Computed values

DFT-r2SCAN run on CoPt3Cu2(110) surface (Pmm2), 4.3-Å-thick slab finished: DOS within ~0.2 eV of EF = 0.807 states/eV per atom, maximum local spin moment = 2.262 μB
DFT-HSE06 run on YbH2O2Cl (P21/m), substitutional hafnium impurity at the ytterbium site (Hf_Yb), dopant: Hf, 25% finished: DOS within ~0.4 eV of EF = 0.284 states/eV per atom
DFT-r2SCAN run on In5GaP3As3 (Pm), Mg substituting for In (site 2 of 5), 1 in 10 (remark: doubtful) finished: total magnetic moment per cell = 0.333 μB, maximum local spin moment = 0.050 μB
HISS run on MgYSn2 (P4/mmm), neutral tin on the yttrium site (Sn_Y), 32-atom simulation cell finished: DOS within ~0.4 eV of EF = 0.387 states/eV per atom
r2SCAN+rVV10 run on AlAsO4(100) surface (Cmmm), 12.0-Å-thick slab finished: work function Φ = 8.02 eV
DFT-r2SCAN run on TaNbC (P3m1), neutral tantalum on the niobium site (Ta_Nb), 27-atom simulation cell finished: DOS within ~0.4 eV of EF = 0.282 states/eV per atom
vdW-DF2 run on BaCa2P2(10-11) surface (P-3m1), 14.5-Å-thick slab finished: ionisation energy = 3.65 eV
DFT-HSE06 run on Hf2NbWC4(010) surface (C2/m), 6.3-Å-thick slab finished: calculated energy band gap = 0.00 eV
DFT-PBEsol run on ordered Mg0.125Hg0.25Zn0.625S (P3m1), neutral vacancy on the sulfur sublattice (V_S) (site 8 of 8), 48-atom supercell, referenced to the pure elements finished: E_f = 3.74 eV
mTASK run on Ta3Pd (Cmmm), (100) surface, 10.3 Å film finished: work function Φ = 3.31 eV
DFT-r2SCAN run on NaCuS (P63/mmc), neutral sodium on the copper site (Na_Cu), 24-atom supercell, referenced to the pure elements finished: E_f = -0.11 eV
DFT-PBEsol run on ZnSnP2O8 (C2/m) finished: V/N = 11.7 Å3/atom
DFT (LDA) run on ordered HfS1.5Se0.5 (P21/m), nanosheet, layer number N = 1 finished: electron affinity = 5.39 eV
DFT-PBEsol run on KGeF3 (P21/m), neutral vacancy on the fluorine sublattice (V_F) (4-fold site), 30-atom simulation cell finished: total magnetic moment per cell = 1 μB, maximum local spin moment = 0.111 μB
PBEsol+DMFT run on Ti6Ga2O (Fm-3m) finished: calculated energy band gap = 0.00 eV
DFT-HSE06 run on ordered Cd0.6Hg0.4Se0.2Te0.8(11-20) surface (R3m), 6.8-Å-thick slab finished: ionisation energy = 5.62 eV
DFT-r2SCAN run on Y2Sc3In2N7 (R3m), O substituting for N (site 3 of 7), 1 in 21 (remark: doubtful) finished: substitution energy E_sub = -2.86 eV
DFT-PBEsol run on SrAgVTe3(010) surface (P21/m), 6.3-Å-thick slab finished: ⟨dNN⟩ = 2.695 angstrom, separation of the film's two opposite outermost atomic planes = 5.297 angstrom, minimum atomic pair distance r_min = 2.329 angstrom
MS0 run on β-Ge3N4 (P63/m), substitutional gold impurity at the germanium site (Au_Ge), sublattice concentration 1/18 finished: total magnetic moment per cell = 1 μB, maximum local spin moment = 0.318 μB
MS1 run on ordered LaSe0.75S1.25 (P1) (remark: doubtful: it includes the strain energy of another functional's geometry) finished: enthalpy of formation = -1.93 eV atom⁻¹
DFT-PBEsol run on ordered Sr2CaSn0.5Ge0.5Te4 (C2/m) finished: formation energy referenced to the P2/m phases of Sr2CaSnTe4 and Sr2CaGeTe4 = 2.115 meV atom⁻¹
SevenNet-l3i5 (machine-learned potential) run on ZrCo4Ge6(001) surface (I-42m), 12.8-Å-thick slab finished: surface energy = 0.95 J m⁻²
DFT-PBEsol run on Co2AgAl(11-20) surface (P3m1), 5.4-Å-thick slab finished: DOS within ~0.2 eV of EF = 0.831 states/eV per atom, DOS spin polarization near EF = -41.34 %, maximum local spin moment = 1.845 μB
DFT-HSE06 run on Ba2PtInO6 (Fm-3m), substitutional phosphorus impurity at the oxygen site (P_O), sublattice concentration 1/24 finished: DOS within ~0.4 eV of EF = 0.413 states/eV per atom
rVV10 run on NpOI (P4/nmm), sheet, 3 layers finished: maximum local spin moment = 3.316 μB
rev-vdW-DF2 run on MnN (Fm-3m), substitutional bromine impurity at the nitrogen site (Br_N), sublattice concentration 1/16 (remark: not the ground state) finished: DOS within ~0.4 eV of EF = 0.743 states/eV per atom, DOS spin polarization near EF = -7.03 %, total magnetic moment per cell = 41.38 μB, maximum local spin moment = 2.727 μB
DFT-HSE06 run on LiGeBiTe3 (P3m1) finished: calculated energy band gap = 1.31 eV
DFT-PBEsol run on ordered Mg0.25Zn0.75Se0.25Te0.75 (Pmm2), neutral vacancy on the tellurium sublattice (V_Te) (next to 4 Zn), 32-atom simulation cell finished: calculated widest DOS gap near the Fermi level EF = 1.607 eV, calculated energy of the lowest unoccupied state relative to the highest occupied state = 1.607 eV
DFT-HSE06 run on ordered TiPtGe0.6Si0.4 (Imm2), neutral platinum on the silicon site (Pt_Si), 30-atom simulation cell (remark: doubtful: the moment doesn't fit the electron count, so bands are partly filled on this k-mesh) finished: calculated widest DOS gap near the Fermi level EF = 0.845 eV, calculated energy of the lowest unoccupied state relative to the highest occupied state = 0.000 eV, total magnetic moment per cell = 1 μB, maximum local spin moment = 0.195 μB
TASK run on CeRu2P2 (I4/mmm) finished: DOS within ~0.2 eV of EF = 0.776 states/eV per atom
DFT-r2SCAN run on K3AlO3 (C2/m) finished: unit-cell parameter a = 6.973 angstrom, b-axis lattice constant = 10.97 angstrom, c = 6.441 angstrom
DFT-r2SCAN run on La2AuZnSi2(11-20) surface (P-6m2), 10.6-Å-thick slab finished: DOS within ~0.2 eV of EF = 0.605 states/eV per atom